With r2SCAN, we obtain for Zr₃P (Pnma) an E_form of -0.93 eV atom⁻¹. Calculations on KLaP2Se6 (P21/c) with r2SCAN yield a bandgap (r2SCAN, SOC not included) of 2.40 eV. With r2SCAN+rVV10, we obtain for PdGa₂I₄Br₂Cl₂ (C2/m) a gallium electric field gradient (V_zz) of 6.64 ×10²¹ V/m², an electric field gradient asymmetry η at the gallium nucleus of 0.73, a Ga quadrupolar coupling constant C_Q (absolute value) of 27.5 MHz, a highest nuclear quadrupole resonance frequency of gallium of 14.9 MHz, an iodine electric field gradient (V_zz) of -60.0 ×10²¹ V/m² and an electric field gradient asymmetry η at the iodine nucleus of 0.26. Calculations on CoIr (Pmmn) with r2SCAN yield an electron occupation of the 3d subshell per cobalt atom of 7.7, an occupied Co 3d band centre relative to E_F of -2.80 eV, an electron occupation of the 5d subshell per iridium atom of 7.9 and an occupied Ir 5d band centre relative to E_F of -3.81 eV. With r2SCAN, we obtain for Sc₄InGeN₂ (P-6m2) a width of the hyperbolic frequency range of 0.24 eV and a mean ε2 over 800–2500 nm (interband only, no Drude term) of 26. With r2SCAN+U, we obtain for EuV(PO₄)₂ (C2/m) an electron occupation of the 5d subshell per europium atom of 0.9, an occupied Eu 5d band centre relative to E_F of -5.04 eV, an electron occupation of the 4f subshell per europium atom of 6.6, an occupied Eu 4f band centre relative to E_F of -0.70 eV, an electron occupation of the 3d subshell per vanadium atom of 3.0 and an occupied V 3d band centre relative to E_F of -3.32 eV. Calculations on Rb2PuO3 (C2/m) with r2SCAN+U yield a mean net atomic charge of Rb from Bader analysis of 0.81 e, a mean net atomic charge of Pu from Bader analysis of 2.37 e and a mean net atomic charge of O from Bader analysis of -1.33 e. As measured, HgTeO3 (phase not stated) has a density of 7.66 g/cm³. Calculations on mercuric tellurite (P-1) with r2SCAN yield a G of 16.6 GPa, a modulus of elasticity in tension of 42.4 GPa, a Poisson's ratio of 0.28, a ρ of 7.86 g/cc, a B of 31.0 GPa and a universal anisotropic index of 1.5. With r2SCAN+rVV10, we obtain for CsSnSbS₃ (P2₁/m) a hull distance of 40 meV per atom, an atomization energy per atom of 3.45 eV atom⁻¹, a ρ of 4.49 g/cc and a ΔE_f with SOC of -0.730 eV atom⁻¹. Calculations on ZrTiCSb (P-6m2) with r2SCAN yield a worst-axis resistivity scaling figure of merit ρ_0 × λ of 24.3 ×10⁻¹⁶ Ω m². With r2SCAN, we obtain for Ca₄Si₃O₉(OH)₂ (Ama2) a CBM effective mass of 0.52 m₀. Calculations on MgPtCuAl (F-43m) with r2SCAN yield a λ_dip (reflectance) of 520 nm and a R at the reflectance dip of 36 %. Calculations on Pt₂AlCrO₈ (Immm) with r2SCAN yield a magnetization M of 0.10 μB/atom. Calculations on Ag₂PtF₆ (P4₂/mnm) with r2SCAN+SOC yield a spin-orbit-induced spin splitting in the valence band of 0.00 meV, a coefficient α of the SOC-induced valence-band spin splitting of 0.00 eV Å, a SOC-induced conduction-band spin splitting of 0.00 meV and a coefficient α of the linear-in-k spin splitting in the conduction band of 0.00 eV Å. With r2SCAN, we obtain for V₂FeAl (I4/mmm) an electron occupation of the 3d subshell per vanadium atom of 4.0, an occupied V 3d band centre relative to E_F of -1.54 eV, an electron occupation of the 3d subshell per iron atom of 6.8, an occupied Fe 3d band centre relative to E_F of -2.79 eV, an electron occupation of the 3p subshell per aluminum atom of 2.7 and an occupied Al 3p band centre relative to E_F of -3.05 eV. With r2SCAN+rVV10, we obtain for BaIrGeBi (P4/nmm) a worst-axis resistivity scaling figure of merit ρ_0 × λ of 444 ×10⁻¹⁶ Ω m². With r2SCAN, we obtain for LiAcTh2N4 (Cmcm) an a-axis electron effective mass of 0.47 m₀, an effective mass of electrons along the crystallographic b axis of 0.67 m₀ and a m_e*[001] of 1.0 m₀. Experimentally, CaY2Se4 (Yb3Se4 type) has a density of 4.47 g/cm³ (X-ray). With r2SCAN+rVV10, we obtain for CaY₂Se₄ (P2/m) a G of 31.9 GPa, a modulus of elasticity in tension of 78.0 GPa, a Poisson's ratio of 0.22, a ρ of 4.53 g/cc, a B of 46.0 GPa and a universal anisotropic index of 0.44. With r2SCAN, we obtain for Zr5Si2Bi2 (Cmce) a mean ε2 over 800–2500 nm (interband only, no Drude term) of 37. With r2SCAN, we obtain for Ti₃W₂MoB₄ (Amm2) a worst-axis resistivity scaling figure of merit ρ_0 × λ of 24.0 ×10⁻¹⁶ Ω m². With r2SCAN, we obtain for Zr₁₁Co₄Cu₉ (Cmmm) an E_form of -0.16 eV atom⁻¹. With r2SCAN, we obtain for K₂CaAs₂O₇ (P2₁/c) a bandgap (r2SCAN, SOC not included) of 4.57 eV. With r2SCAN, we obtain for TlNpO₂(CO₃) (P6₃/mmc) a CBM effective mass of 49.00 m₀. With r2SCAN shifted to the HSE06 gap, we obtain for Cu₃WO₆ (Pa-3) a refractive index in the long-wavelength limit of 2.23, an ε_∞ of 4.97, an optical constant n at 589 nm of 2.34, a reciprocal dispersive power of 13, a photon energy at which the direct absorption coefficient reaches 1 μm⁻¹ of 3.51 eV and a theoretical absorption edge offset above E_g of 0.00 eV. Calculations on the 121Sb Mössbauer spectrum of Ba2SrSb2 (P4/mbm) with r2SCAN+rVV10 yield an isomer shift at Sb nuclei (InSb standard) of 0.99 mm/s, a quadrupolar coupling constant at the Sb nucleus of 4.63 mm/s, an antimony electric field gradient (V_zz) of -10.6 ×10²¹ V/m² and an electric field gradient asymmetry η at the antimony nucleus of 0.16. With r2SCAN shifted to the HSE06 gap, we obtain for Ca₂Si₅N₈ (Cc) a refractive index in the long-wavelength limit of 1.97, an ε_∞ of 3.87, an optical constant n at 589 nm of 2.00, a Δn (long-wavelength limit) of 0.007, a birefringence value (Δn) at λ = 589 nm of 0.007 and a reciprocal dispersive power of 41. Calculations on BaPd₄O₈ (R-3m) with r2SCAN yield a 11 component of the elastic stiffness tensor in Voigt notation of 186 GPa, a 12 component of the elastic stiffness tensor in Voigt notation of 69.0 GPa, a 13 component of the elastic stiffness tensor in Voigt notation of 42.4 GPa, a 33 component of the elastic stiffness tensor in Voigt notation of 98.6 GPa, a 44 component of the elastic stiffness tensor in Voigt notation of 16.0 GPa and a 14 component of the elastic stiffness tensor in Voigt notation of -5.1 GPa. Calculations on Ho₃GaS₆ (Cmc2₁) with r2SCAN (remark: 4f levels left out) yield a theoretical direct-gap volume deformation potential a_V of 2.52 eV and a B of 71.8 GPa. Calculations on Na₂Ag₂CaBr₆ (C2/m) with r2SCAN+rVV10 yield a sodium electric field gradient (V_zz) of 0.24 ×10²¹ V/m², an electric field gradient asymmetry η at the sodium nucleus of 0.23, a Na quadrupolar coupling constant C_Q (absolute value) of 0.599 MHz, a highest nuclear quadrupole resonance frequency of sodium of 0.302 MHz, a silver electric field gradient (V_zz) of -1.91 ×10²¹ V/m² and an electric field gradient asymmetry η at the silver nucleus of 0.42. Calculations on Cs₂EuMgSb₂ (P-4m2) with r2SCAN+U yield an antiferromagnetic ordering temperature of 12 K, a magnetic transition temperature (MFA) of 24 K, an asymptotic Curie temperature of -29 K, a magnon bandwidth of 1.7 meV, a fastest spin-wave speed of 0.97 km s⁻¹ and a min. magnon speed of 0.23 km s⁻¹. With r2SCAN shifted to the HSE06 gap, we obtain for Cs₂NaAlH₆ (R-3m) a refractive index in the long-wavelength limit of 1.81, an ε_∞ of 3.27, an optical constant n at 589 nm of 1.86, a Δn (long-wavelength limit) of 0.011, a birefringence value (Δn) at λ = 589 nm of 0.012 and a reciprocal dispersive power of 24. With r2SCAN, we obtain for La₄MnZn (C2/m) an average Bader volume per La atom of 30.7 Å³, an average Bader volume per Mn atom of 27.7 Å³ and an average Bader volume per Zn atom of 31.1 Å³.